Simulation summary

formula; system; functional; remark; ⁷⁵As NQCC [MHz]; atomic spin population (Voronoi partitioning) [electrons]
zinc blende gallium monoarsenide; Mg_{Ga}-Vac_{As} pair, charge +1, spin 1/2, about C3v symmetry, nucleus: As with 4 Ga at 2.43 to 2.49 Å, 2.43 Å from the atom with the most spin, mean of 3 alike; PBEsol on HSE06 geometries; "this charge is never the stable one; not fully relaxed"; 34.0; 0.017